Calculated properties

When the gas-phase ligand-exchange reaction GeH3Cl + AlH3 → GeH4 + AlH2Cl is calculated with PW6B95-D3(BJ)//ωB97X-D3(BJ) (remark: not checked against measurements), the enthalpy of reaction at 298 K is -96.9 kJ/mol.

When a Pt_Cd center in magnesium cadmium telluride Mg3CdTe4 in P-43m (chemically ordered alloy) is calculated with HSE, the ZPL energy for hole capture by the -1 charge state is 1.55 eV, the structural relaxation energy after a defect of charge -1 captures a hole is 0.29 eV, the average phonon energy ⟨ħω⟩ for hole trapping at a defect of charge -1 is 22 meV, the lower bound on the Huang–Rhys factor S for hole capture in charge state -1 is 12.8, the classical activation energy for non-radiative capture of a hole by the defect with charge -1 is 1.37 eV and the PL band maximum ħω_max for radiative capture of a VBM hole in charge state -1 is 1.26 eV.

We ran r²SCAN+rVV10 on the band of the bend of OH bonded to Si (the lower in wavenumber of 2 such; 10 modes per cell) at the reacting site before the step O-H* + HfCl4 → O-HfCl3* + HCl on OH-terminated 4H-SiC(0001) (one OH per surface Si atom) (in-plane cell area of 1.0 nm²) (remark: not checked against measurements; an idealized termination) and found that its absolute IR intensity A per cell (E-field perpendicular to the surface) is 5.2 km/mol.

When the reaction of SnHCl3 with H2 to form SnH2Cl2 and HCl in the gas phase is calculated with r²SCAN-D4//ωB97X-D3(BJ) (remark: the same calculation in ωB97M-V missed its lab check on activation energies), the ΔH‡(298 K) relative to separated reactants on the singlet surface is 167.5 kJ/mol.

When the reaction MoCl4* + H* → MoCl3* + HCl* on Mo(321) precovered with 10.8 H per nm² (1.11 nm² cell) is calculated with harmonic transition-state theory on rev-vdW-DF2 (remark: this method missed its lab check on clean surfaces' barriers; an adsorbed state may be short-lived; it may split as it lands; the layer rearranges into a higher form than its reference, and a lower one may exist; only an estimate, as no saddle converged; may be too fast, as any rise to the separated fragments isn't counted), the log10 of the forward rate constant in s⁻¹ at 200 °C, per site at unit coverages is -7.8, the log10 of the forward rate constant in s⁻¹ at 300 °C, per site at unit coverages is -3.9 and the log10 of the forward rate constant in s⁻¹ at 400 °C, per site at unit coverages is -1.2.

When the step from cyclo[C(O)CH2CH2CHCHCH2CH2CH]* and O* (initial state) to cyclo[C(O)CH2CH2CCHCH2CH2CH]* and OH* (final state) on the Pt(111) facet is calculated with rev-vdW-DF2 (remark: not checked against measurements), the reaction energy E_rxn, non-interacting separate adsorbates is -0.01 eV.

We ran ωB97X-D3(BJ) on the gas-phase ligand-exchange reaction VCl4 + SiH2I2 → VCl3I + SiH2ClI and found that its V–I internuclear separation for the new bond in the first-listed product is 2.46 Å, its Mayer's bond order for the new vanadium-iodine bond in the first-listed product is 1.32, its charge on V in the first product from Hirshfeld population analysis is 0.28 e, its Si-Cl distance (new bond, second product) is 2.04 Å, its Si–Cl Mayer bond order in the second product (new bond) is 1.18 and its Hirshfeld charge of the silicon atom in the second product is 0.30 e.

When a Mo_Al center in alpha-alumina in R-3c (charge 0, spin 3/2, about C3 symmetry, nucleus: O with 3 Al at 1.84 to 2.02 Å and 1 Mo at 2.08 Å, 2.08 Å from the atom with the most spin, mean of 3 alike) is calculated with r²SCAN on HSE06 geometries, the quadrupolar coupling constant χ of oxygen-17 is 2.30 MHz and the N↑ − N↓ in the atom's Voronoi cell is 0.072 electrons.

We ran RPBE ΔSCF on r²SCAN+rVV10 geometries on a C atom (bonded to H and 2 C, and to Ni of the surface; one of 2 alike) of intact adsorbed pyridine on clean (010) face of orthorhombic NiSi (Pnma, shortest axis b) (coverage 0.89 × 10¹⁴ cm⁻²) (remark: not checked against measurements; the thin slab distorts; the surface is metastable, as it has a lower form) and found that its core-level C 1s binding-energy shift (relative to C bonded to H and 2 C in gaseous pyridine, a mean over 2 such atoms, after adding the adsorbate-free surface's work function) is -1.71 eV.

When polar orthorhombic (Pca21) ZrO2 with Ca on 3.12% of the cation sites and W on 3.12% of the cation sites (stress-free, one quasi-random Zr30CaWO64 cell, lowest unconstrained path found for polarization reversal in 32 formula units) is calculated with r²SCAN+rVV10, the volume per cation site (TS) is 34.25 Å^3 and the calculated band gap (at the transition state) is 3.30 eV.

We ran r²SCAN+rVV10 on the reaction Si-O + H2S → Si-SH + H-O of one molecule with one Si-O bond in organosilicate glass (SiCOH) with one methyl group to each Si (modelled as Si22C22O33H66) (at one 1.63 Å bond picked for a low transition state, with the attacked Si bonded to 3 O and 1 C, and the leaving O to 2 Si at an angle of 132° to the bond) (remark: not checked against measurements; the glass is a bond-switching model) and found that its E(pre-reaction complex) − E(empty glass) − E(free molecule) is -0.41 eV.

When NaCl-type ZnO with sodium substituting for 8.33% of the cations and charge-balancing vacancies at 4.17% of the oxygen positions (0 GPa, Zn44Na4O46 quasirandom supercell, single configuration) is calculated with r²SCAN (remark: the same calculation in r2SCAN+rVV10 missed its lab check), the ΔE vs. wurtzite (B4) is 117.4 meV per formula unit.

We ran rev-vdW-DF2 on H absorbed interstitially just under the (10-10) surface of Ru (least strongly bound atom of the H adlayer (10.1 nm⁻², 7 per cell), lowest-energy site at a depth of 2.15 to 4.3 Å, other adatoms remaining on the surface) (remark: this method missed its lab check on pure metals) and found that its energy difference ΔE with respect to H at the surface adsorption site is 0.82 eV.

When a Ni_i center in silicon carbodiimide nitride in Aea2 is calculated with r²SCAN with HSE06 band edges (remark: a lower state may be missing; such peaks were too low in GaN), the emission maximum assuming radiative electron capture by a center of charge +1 is 1.20 eV.

When a C atom (bonded to 3 H and C; one of 4 alike) of intact adsorbed SiH2(NEt2)2 on clean (-111)-oriented monoclinic ZrO2 surface (coverage 0.75 × 10¹⁴ cm⁻²) is calculated with r²SCAN on r²SCAN+rVV10 geometries, the ground-state Bader charge of C is 0.00 e, the Bader charge on C in the core-hole state, including the charge of the hole is -1.11 e, the gain in QTAIM electron population of the adsorbate due to the core hole (exaggerates the charge transfer) is 0.10 and the peak-to-peak variation of the initial-state carbon 1s shift among like atoms is 0.23 eV.

When tetragonal (P42/nmc) HfO2 with Ba on 6.25% of the cation sites and Mo on 6.25% of the cation sites (stress-free, one quasi-random Hf28Ba2Mo2O64 cell) is calculated with LDA (remark: the same calculation in r2SCAN+rVV10 missed its lab check; the tetragonal cell is distorted, and is tetragonal only on average), the energy above the polar orthorhombic phase (Pca2_1) is -13.8 meV per formula unit.

When the gas-phase dissociative electron attachment e⁻ + AlCl3(PMe3) → AlCl2(PMe3)⁻ + Cl is calculated with CCSD(T)//ωB97X-D3(BJ) (remark: not checked against measurements), the thermochemical threshold at 0 K is 3.97 eV.

We ran r²SCAN on HSE06 geometries on La on Zr's site next to La on Zr's site in ZrSiO4 in I41/amd (charge +2, spin 2, about C2 symmetry, nucleus: La with 8 O at 2.30 to 2.73 Å, part of the defect, 4.85 Å from the atom with the most spin, mean of 2 alike) (remark: the defect's images may have set the spin's place; the isotropic part lacks core polarization) and found that its isotropic part of the ¹³⁹La hyperfine tensor is 6.87 MHz and its axial component T of the ¹³⁹La A-tensor (A∥ = a_iso + 2T) is -3.71 MHz.

We ran optB88-vdW on rev-vdW-DF2 geometries on an ordered monolayer of the thiol C12H10S (R-SH → RS* + ½ H2, R = biphenyl-4-yl) on bare Ir(111) surface (grafting density 5.24 molecules/nm², 2 per simulation cell) (remark: not checked against measurements; a thicker slab probably binds a little more strongly) and found that its SAM formation energy per molecule vs the unfunctionalized surface and gas-phase precursor (negative if exothermic) is -2.01 eV.

When an Al_i center in 2H-molybdenum ditelluride in P63/mmc is calculated with r²SCAN+rVV10 with HSE06 band edges (remark: a lower state may be missing), the (+1/-1) defect level above the top of the valence band is 0.62 eV and the (+1/-1) defect level below the bottom of the conduction band is 0.57 eV.

When an O atom (neighbours In at 2.18 Å (which has 6 O), In at 2.19 Å (5 O), In at 2.21 Å (5 O), In at 2.36 Å (5 O); 3.35 Å from the defect) at an O vacancy holding one H (charge +1; as H on metal; the missing O was bonded to 1 In and 2 Zn; nearest metals Zn at 1.8 Å, Zn at 1.9 Å, In at 2.0 Å, In at 3.2 Å and In at 3.7 Å) in indium zinc oxide (amorphous, 5 In per 1 Zn) is calculated with r²SCAN (remark: not checked against measurements; a learned potential made the glass; without the cell's charged background, about 0.2 eV higher per unit of positive charge; with the core hole its sign may differ), the O 1s XPS binding energy shift (initial-state approximation) referenced to the mean of all O sites in the defect-free film is 0.44 eV and the change in the atom's initial-state O 1s binding energy on introducing the defect is 0.33 eV.

When the S_Si–O_i center in silicon-I (spin magnetic moments of 1 and 0 μB in charge states +1 and 0, respectively, metastable in charge state 0) is calculated with HISS (remark: such values missed their lab check), the E_abs for electron photoemission to the conduction band from q = 0 (vertical) is 0.12 eV, the vertical luminescence energy for valence-band hole capture, initial defect charge 0 is 1.30 eV and the vertical optical ionization energy, hole to the valence band, initial charge state +1 is 1.39 eV.

We ran r²SCAN+rVV10 on one HF molecule in silicon-rich hydrogenated amorphous silicon nitride (SiN:H) with 13% H (modelled as Si52N56H16) (at one cell's lowest site, centred 2.06 Å from the nearest atom of the undisturbed glass, closest contact H to N 1.54 Å, at rest) (remark: the glass is a bond-switching model; for the intact gas, which may also react with the glass) and found that its highest harmonic frequency of the guest (host atoms fixed) is 2280 1/cm, its ω_harm of the guest (2nd highest mode, fixed host) is 1130 1/cm, its harmonic wavenumber ν̃ of the 3rd highest guest mode in a rigid glass matrix is 990 1/cm, its 4th highest guest harmonic frequency in the frozen-host approximation is 270 1/cm, its 5th highest guest harmonic frequency in the frozen-host approximation is 210 1/cm and its 6th highest guest harmonic frequency in the frozen-host approximation is 170 1/cm.

When interstitial H in amorphous In-Sn-Zn-O with an In:Sn:Zn atomic ratio of 4:1:1 (mean over samples) is calculated with HSE (remark: a learned potential made the glass; the activation energy is too high, to judge by measurements on In-Ga-Zn oxides), the minimax barrier for long-range diffusion starting at the lowest-energy site, charge state +1 is 1.35 eV.